Calculated properties

A surface Ni atom (bonded to 4 Si, and to 2 C of the adsorbate; 0.1 Å above the adsorbate-free surface's top heavy atom) beside intact adsorbed RuCp2 on clean NiSi(010) (Pnma setting, b the shortest axis) (coverage 0.89 per nm²) was studied in r2SCAN+rVV10 (remark: the thin slab distorts; the surface is metastable, as it has a lower form; partly dissociated, with a bond stretched by over 18%), where its distance from Ni to its nearest bonded Si neighbour equals 2.22 Å, its max. Ni-Si bond distance equals 2.34 Å, its shortest Ni–C bond length to the adsorbate equals 2.31 Å and its maximum Ni–C bond distance to the adsorbate equals 2.36 Å.